[r2SCAN+rVV10] adsorbate-free (111) surface of CoSi2 with Si/Co/Si as its top three atomic layers, surface Co atom (bonded to 7 Si, and to Cl of the adsorbate; 0.5 Å below the adsorbate-free surface's top heavy atom) beside reacted GaCl3 (split into Cl2Ga (on Co and Si) and Cl (on Co and Si)), 0.91 nm⁻² coverage (remark: other products may be lower): shortest Co-Si bond distance = 2.27 Å, longest Co–Si bond = 2.37 Å, d(Co–Cl_ads) = 2.40 Å
[rev-vdW-DF2] SiH3SiHSiH3 on Si-terminated NbSi2(10-12) with 16.3 F atoms per nm² preadsorbed, 1.53 nm² of surface per periodic cell (remark: this method missed its lab check on clean surfaces; the surface itself rearranges; the layer rearranges into a lower form than its reference; the layer has a lower arrangement that the search missed; may include a further rebuilding of the surface): formation energy relative to SiH4(g) and H2(g) = -0.35 eV
[DFT-r2SCAN] hexagonal Ti2AlN (No. 194), sodium on the titanium site: Bader charge on Na = 0.76 e, atomic magnetic moment of sodium = 0 μB, relaxation volume = 6.9 Å^3, minimum Na-N distance = 2.27 Å, minimum Na-Al distance = 2.79 Å
[DFT-HSE06] β-Si3N4 (P63/m), Ge on Si's site next to Hf on Si's site, net spin 1 μB at charge -1 and 0 μB at charge -2, in a metastable form at charge -2 (remark: one charge is never the lowest (negative U); such barriers missed their lab check, and real ones can be far lower): classical electron capture barrier at charge -1 from the configuration coordinate diagram = 0.07 eV, Marcus barrier height for electron trapping at the defect with charge -1 = 0.09 eV, hole capture barrier from Marcus theory (initial charge state -2) = 2.40 eV
[detailed balance with unit sticking on r2SCAN+rVV10//rev-vdW-DF2] AlH2(dmap) adsorbed on Al-terminated NiAl(100), dmap: 1-dimethylamino-2-propoxide (remark: the same calculation in rev-vdW-DF2 missed its lab check on binding energies): log₁₀ of the desorption rate coefficient in s⁻¹ at 200 °C = -19.1, log₁₀ of the desorption rate coefficient in s⁻¹ at 300 °C = -12.5, log₁₀ of the desorption rate coefficient in s⁻¹ at 400 °C = -7.9
[HSE06//r2SCAN+rVV10] initially bare 4H-SiC(11-20) after adsorption of 7.5 HF per nm², removal of one surface atom as SiF(g), simulation cell with a 1.07 nm² cross-section parallel to the surface (remark: not checked against measurements; an upper bound): minimum removal energy over the sites sampled, any ligands coming from the surface = 9.05 eV
[RPBE ΔSCF on r2SCAN+rVV10 geometries] Mo(110) with one threefold-site O atom per two top-layer Mo atoms (2×1 periodicity), O atom (bonded to C, and to 2 Mo of the surface; one of 2 alike) of intact adsorbed tricarbonyl(1,3-cyclohexadiene)ruthenium, 0.89 nm⁻² coverage (remark: its lab check passed, but had no case like this; a bond of the surface opens): O 1s core-level binding energy relative to EF (calibrated against one experimental peak) = 531.48 eV
[HSE06-D3(BJ)//r2SCAN+rVV10] α-cristobalite SiO2(101) with 4.9 single silanols per nm², reaction O-SiH3* + OH → O-SiH2(OH)* + H (ligand's substitution by a radical; following O-H* + SiH3(NiPr2) → O-SiH3* + HNiPr2; the grafted Si is bonded to one O of the surface), 1.63 nm² cell (remark: not checked against measurements; no saddle was found): overall barrier height including desorption, max(Ej − Ei) over all states i and later states j = 0.05 eV
[DFT-HSE06] wurtzite gallium mononitride (No. 186), zinc–magnesium complex (Zn_Ga–Mg_Ga), charge 0, spin 1, about Cs symmetry, nucleus: N with 2 Ga at 1.92 Å, 1 Zn at 2.08 Å and 1 Mg at 2.09 Å, with the most spin (remark: probably depends on the cell's size): spin-up minus spin-down p occupation in the atom's PAW sphere = 0.435 electrons
[binary-encounter-Bethe (BEB) theory on G0W0 levels//ωB97X-D3(BJ)] gaseous GaH2(NH3), name: amminedihydridogallium (remark: not checked against measurements): E(σ_max) for electron-impact ionization = 66 eV
[DD-PBE0 on HSE06 geometries] α-Al2O3 (R-3c), Cl on O's site next to Zr on Al's site, charge +1, spin 1/2, about C1 symmetry, nucleus: Cl with 3 Al at 2.13 to 2.27 Å and 1 Zr at 2.39 Å, part of the defect, 2.39 Å from the atom with the most spin (remark: the isotropic part lacks core polarization): ³⁵Cl isotropic HFCC = -1.85 MHz, axial part b of the chlorine-35 hyperfine interaction (where A∥ = a + 2b) = 1.21 MHz
[transition-state theory on HSE06-D3(BJ)//r2SCAN+rVV10 with a ωB97M-V cluster correction] Si(110), with one H on each top Si atom, etch step (*Si)(*SiH)2SiH + H2O(g) + NH3(g) → (*Si)(*SiH)2Si(OH) + H2(g) + NH3(g) (H2O replacing H, with NH3 as the proton's relay), 1.25 nm² cell (remark: r2SCAN+rVV10 missed its lab check on barriers): decadic logarithm of the barrier-crossing rate constant in s⁻¹ from the adsorbed state at 25 °C = -9.8, decadic logarithm of the barrier-crossing rate constant in s⁻¹ from the adsorbed state at 250 °C = -1.4, decadic logarithm of the barrier-crossing rate constant in s⁻¹ from the adsorbed state at 600 °C = 2.9